According to r2SCAN+rVV10, one HCl molecule in OSG network (SiCOH) of composition Si27C18O45H54 with 1.5 silicon atoms per CH3 group (in the limiting constriction of one cell, whose centre lies 1.82 Å from the nearest atom of the undistorted network, shortest contact 2.24 Å for H···H) (remark: not checked against measurements; the glass is a bond-switching model; a lower path may be missing) has a gas permeation barrier, taken as the maximum insertion energy along the easiest path through the glass with respect to the free gas of 0.04 eV, a diffusion energy barrier ΔE_diff (top of the easiest pathway through the glass, with the lowest-energy site as zero) of 0.48 eV and a zero-point energy correction to the permeation barrier of 0.04 eV.

According to PBE0-D3(BJ) on r2SCAN+rVV10 geometries, one CH4 molecule in hydrogenated amorphous silicon carbonitride (SiCN:H) with 21% H (modelled as Si46N32C26H28) (at one cell's bottleneck, in a ring of 7 Si, 2 C and 5 N atoms, centred 0.42 Å from the nearest atom of the undisturbed glass, closest contact H to Si 1.86 Å) (remark: not checked against measurements; the glass is a bond-switching model; bonds of the glass change; for the intact gas, which may also react with the glass) has a gas permeation barrier, taken as the maximum insertion energy along the easiest path through the glass with respect to the free gas of 6.26 eV and a diffusion energy barrier ΔE_diff (top of the easiest pathway through the glass, with the lowest-energy site as zero) of 6.46 eV.

According to PBE0-D3(BJ) on r2SCAN+rVV10 geometries, one He atom in Nb2O5 glass (single-cell bottleneck in a ring containing 6 niobium and 6 oxygen atoms, center-to-nearest-atom distance 2.08 Å in the pristine glass, closest approach 2.35 Å between He and O) (remark: not checked against measurements; a learned potential made the glass) has a gas permeation barrier, taken as the maximum insertion energy along the easiest path through the glass with respect to the free gas of 0.15 eV and a diffusion energy barrier ΔE_diff (top of the easiest pathway through the glass, with the lowest-energy site as zero) of 0.22 eV.

At the rev-vdW-DF2 on r2SCAN+rVV10 geometries level, one H2O molecule in HfSiO4 glass (at the bottleneck of one simulation cell, centered 1.93 Å from the nearest atom of the unperturbed glass, shortest guest–host contact H···O 1.71 Å) (remark: not checked against measurements; a learned potential made the glass; for the intact gas, which may also react with the glass; the gas only turns or shifts at the saddle; the barrier is only a lower bound for its path) shows a gas permeation barrier, taken as the maximum insertion energy along the easiest path through the glass with respect to the free gas of 0.81 eV and a diffusion energy barrier ΔE_diff (top of the easiest pathway through the glass, with the lowest-energy site as zero) of 2.36 eV.

According to PBE0-D3(BJ) on r2SCAN+rVV10 geometries, one triplet O2 molecule in amorphous hydrogenated silicon carbide (a-SiC:H) containing 42 at.% hydrogen (Si40C44H60 model) (at the bottleneck of one simulation cell, centered 1.66 Å from the nearest atom of the unperturbed glass, shortest guest–host contact O···H 1.99 Å) (remark: not checked against measurements; the glass is a bond-switching model; the search can miss sites where the gas takes an electron or reacts) has a gas permeation barrier, taken as the maximum insertion energy along the easiest path through the glass with respect to the free gas of 0.89 eV and a diffusion energy barrier ΔE_diff (top of the easiest pathway through the glass, with the lowest-energy site as zero) of 0.90 eV.

According to r2SCAN on r2SCAN+rVV10 geometries, one Kr atom in fluorine-doped silicate glass (SiOF) with 7 at% F (Si36F8O68 supercell) (remark: not checked against measurements; the glass is a bond-switching model) has a median activation energy of permeability for 5 model cells (peak of the lowest-barrier path across the glass, gas-phase reference) of 1.22 eV and an activation energy for diffusion, from the most stable site to the top of the easiest path through the glass (median of 5 cells) of 1.23 eV.

According to rev-vdW-DF2 on r2SCAN+rVV10 geometries, one HF molecule in OSG (SiCOH) with one methyl group per three Si atoms (modeled as Si30C10O55H30) (at the bottleneck of one simulation cell, centered 1.54 Å from the nearest atom of the unperturbed glass, shortest guest–host contact H···O 2.21 Å) (remark: not checked against measurements; the glass is a bond-switching model) has a gas permeation barrier, taken as the maximum insertion energy along the easiest path through the glass with respect to the free gas of 0.02 eV and a diffusion energy barrier ΔE_diff (top of the easiest pathway through the glass, with the lowest-energy site as zero) of 0.45 eV.

At the rev-vdW-DF2 on r2SCAN+rVV10 geometries level, one H2 molecule in borophosphosilicate glass with three B and two P to 14 Si (modelled as Si28B6P4O75) (remark: not checked against measurements; the glass is a bond-switching model; in some cells one of the path's saddles is unconfirmed, so the barrier may be too low) shows a median activation energy of permeability for 5 model cells (peak of the lowest-barrier path across the glass, gas-phase reference) of 0.31 eV and an activation energy for diffusion, from the most stable site to the top of the easiest path through the glass (median of 5 cells) of 0.45 eV.

At the PBE0-D3(BJ) on r2SCAN+rVV10 geometries level, one CO2 molecule in hydrogenated amorphous silicon carbon nitride (SiCN:H) with 39 at.% H (model composition Si36N22C28H54) (one cell's bottleneck, ring composition 13 Si, 10 C, 3 N, center 1.98 Å from the nearest unperturbed host atom, shortest guest–host distance 2.27 Å (O–H)) (remark: not checked against measurements; the glass is a bond-switching model; for the intact gas, which may also react with the glass) shows a gas permeation barrier, taken as the maximum insertion energy along the easiest path through the glass with respect to the free gas of 0.22 eV and a diffusion energy barrier ΔE_diff (top of the easiest pathway through the glass, with the lowest-energy site as zero) of 0.65 eV.

According to r2SCAN+rVV10, one He atom in low-density SiO2 glass (single-cell bottleneck in a ring containing 8 silicon and 8 oxygen atoms, center-to-nearest-atom distance 2.31 Å in the pristine glass, closest approach 2.44 Å between He and O) (remark: not checked against measurements; the glass is a bond-switching model) has a gas permeation barrier, taken as the maximum insertion energy along the easiest path through the glass with respect to the free gas of 0.11 eV, a diffusion energy barrier ΔE_diff (top of the easiest pathway through the glass, with the lowest-energy site as zero) of 0.15 eV and a zero-point energy correction to the permeation barrier of 0.03 eV.

At the r2SCAN+rVV10 level, one N2 molecule in amorphous Si4O5N2 (at one cell's bottleneck, in a ring of 6 Si, 3 N and 3 O atoms, centred 1.89 Å from the nearest atom of the undisturbed glass, closest contact N to O 2.50 Å) (remark: not checked against measurements; a learned potential made the glass) shows a gas permeation barrier, taken as the maximum insertion energy along the easiest path through the glass with respect to the free gas of 1.42 eV, a diffusion energy barrier ΔE_diff (top of the easiest pathway through the glass, with the lowest-energy site as zero) of 1.72 eV and a zero-point energy correction to the permeation barrier of 0.06 eV.

According to PBE0-D3(BJ) on r2SCAN+rVV10 geometries, one N2 molecule in sp²-bonded amorphous BN (at one cell's bottleneck, in a ring of 5 B and 5 N atoms, centred 1.93 Å from the nearest atom of the undisturbed glass, closest contact N to B 1.95 Å) (remark: not checked against measurements; the glass is a bond-switching model; for the intact gas, which may also react with the glass) has a gas permeation barrier, taken as the maximum insertion energy along the easiest path through the glass with respect to the free gas of 5.62 eV and a diffusion energy barrier ΔE_diff (top of the easiest pathway through the glass, with the lowest-energy site as zero) of 5.97 eV.

At the PBE0-D3(BJ) on r2SCAN+rVV10 geometries level, one H2 molecule in amorphous Si40O70 cell representing SiOₓ at x = 1.75 (remark: not checked against measurements; the glass is a bond-switching model) shows a median activation energy of permeability for 5 model cells (peak of the lowest-barrier path across the glass, gas-phase reference) of 0.34 eV and an activation energy for diffusion, from the most stable site to the top of the easiest path through the glass (median of 5 cells) of 0.49 eV.

According to PBE0-D3(BJ) on r2SCAN+rVV10 geometries, one NO molecule in phosphosilicate glass with one P to eight Si (modelled as Si32P4O74) (at one cell's bottleneck, in a ring of 9 Si, 1 P and 10 O atoms, centred 2.25 Å from the nearest atom of the undisturbed glass, closest contact N to O 2.37 Å) (remark: not checked against measurements; the glass is a bond-switching model; the search can miss sites where the gas takes an electron or reacts) has a gas permeation barrier, taken as the maximum insertion energy along the easiest path through the glass with respect to the free gas of 0.69 eV and a diffusion energy barrier ΔE_diff (top of the easiest pathway through the glass, with the lowest-energy site as zero) of 0.92 eV.

According to PBE0-D3(BJ) on r2SCAN+rVV10 geometries, one NO molecule in hydrogenated amorphous carbon (a-C:H) with 36% H (modelled as C96H54) (at one cell's bottleneck, centred 1.56 Å from the nearest atom of the undisturbed glass, closest contact N to H 1.91 Å) (remark: not checked against measurements; the glass is a bond-switching model; the search can miss sites where the gas takes an electron or reacts; the gas reacts beyond the saddle) has a gas permeation barrier, taken as the maximum insertion energy along the easiest path through the glass with respect to the free gas of 1.38 eV and a diffusion energy barrier ΔE_diff (top of the easiest pathway through the glass, with the lowest-energy site as zero) of 1.20 eV.

At the r2SCAN+rVV10 level, one HF molecule in low-k organosilicate glass (SiCOH) with a 1:1 CH3:Si ratio (Si22C22O33H66 supercell) (in the limiting constriction of one cell, whose centre lies 1.89 Å from the nearest atom of the undistorted network, shortest contact 2.02 Å for H···H) (remark: not checked against measurements; the glass is a bond-switching model; a lower path may be missing; the top is approximate, as no saddle converged) shows a gas permeation barrier, taken as the maximum insertion energy along the easiest path through the glass with respect to the free gas of -0.19 eV, a diffusion energy barrier ΔE_diff (top of the easiest pathway through the glass, with the lowest-energy site as zero) of 0.38 eV and a zero-point energy correction to the permeation barrier of 0.03 eV.

According to rev-vdW-DF2 on r2SCAN+rVV10 geometries, one He atom in TiO2 glass (at the bottleneck of one simulation cell, centered 1.77 Å from the nearest atom of the unperturbed glass, shortest guest–host contact He···O 2.03 Å) (remark: not checked against measurements; a learned potential made the glass; what the saddle joins is unconfirmed; the barrier is only a lower bound for its path) has a gas permeation barrier, taken as the maximum insertion energy along the easiest path through the glass with respect to the free gas of 1.33 eV and a diffusion energy barrier ΔE_diff (top of the easiest pathway through the glass, with the lowest-energy site as zero) of 1.16 eV.

At the PBE0-D3(BJ) on r2SCAN+rVV10 geometries level, one NH3 molecule in a-SiBCN (8 at.% H, Si28B24N54C8H10 supercell) (at the bottleneck of one simulation cell, in a ring of 3 Si, 4 B, 1 C and 6 N atoms, centered 1.67 Å from the nearest atom of the unperturbed glass, shortest contact H–N 1.84 Å) (remark: not checked against measurements; the glass is a bond-switching model; for the intact gas, which may also react with the glass; a lower path may be missing) shows a gas permeation barrier, taken as the maximum insertion energy along the easiest path through the glass with respect to the free gas of 1.50 eV and a diffusion energy barrier ΔE_diff (top of the easiest pathway through the glass, with the lowest-energy site as zero) of 2.71 eV.

According to PBE0-D3(BJ) on r2SCAN+rVV10 geometries, one Ar atom in Al2O3 glass (remark: not checked against measurements; a learned potential made the glass; in some cells the gas only turns or shifts at the saddle, or a lower path may be missing) has a median activation energy of permeability for 5 model cells (peak of the lowest-barrier path across the glass, gas-phase reference) of 4.92 eV.

According to rev-vdW-DF2 on r2SCAN+rVV10 geometries, one Xe atom in amorphous hydrogenated silicon nitride (SiN:H) with 20 atomic percent hydrogen (simulation cell Si44N62H26) (remark: not checked against measurements; the glass is a bond-switching model) has a median activation energy of permeability for 5 model cells (peak of the lowest-barrier path across the glass, gas-phase reference) of 5.63 eV.

At the PBE0-D3(BJ) on r2SCAN+rVV10 geometries level, one N2 molecule in Al2SiO5 glass (at the migration bottleneck of one glass model, inside a ring with 3 Al, 3 Si and 6 O members, centred 1.95 Å from the nearest atom before gas insertion, tightest contact 2.25 Å from guest N to host O) (remark: not checked against measurements; a learned potential made the glass; bonds of the glass change; the top is approximate, as no saddle converged) shows a gas permeation barrier, taken as the maximum insertion energy along the easiest path through the glass with respect to the free gas of 2.89 eV.

According to PBE0-D3(BJ) on r2SCAN+rVV10 geometries, one Kr atom in amorphous HfO2 (at one cell's bottleneck, in a ring of 6 Hf and 6 O atoms, centred 0.78 Å from the nearest atom of the undisturbed glass, closest contact Kr to O 2.44 Å) (remark: not checked against measurements; a learned potential made the glass; bonds of the glass change; a lower path may be missing) has a gas permeation barrier, taken as the maximum insertion energy along the easiest path through the glass with respect to the free gas of 6.23 eV and a diffusion energy barrier ΔE_diff (top of the easiest pathway through the glass, with the lowest-energy site as zero) of 3.91 eV.

According to PBE0-D3(BJ) on r2SCAN+rVV10 geometries, one H2 molecule in Si2N2O glass (remark: not checked against measurements; a learned potential made the glass) has a median activation energy of permeability for 5 model cells (peak of the lowest-barrier path across the glass, gas-phase reference) of 1.06 eV and an activation energy for diffusion, from the most stable site to the top of the easiest path through the glass (median of 5 cells) of 1.18 eV.

At the rev-vdW-DF2 on r2SCAN+rVV10 geometries level, one NO molecule in organosilicate glass (SiCOH) with CH2 as a quarter of its bridges (modelled as Si32C16O48H32) (at one cell's bottleneck, in a ring of 8 Si, 2 C and 6 O atoms, centred 1.35 Å from the nearest atom of the undisturbed glass, closest contact O to H 2.33 Å) (remark: not checked against measurements; the glass is a bond-switching model; the search can miss sites where the gas takes an electron or reacts) shows a gas permeation barrier, taken as the maximum insertion energy along the easiest path through the glass with respect to the free gas of 0.47 eV.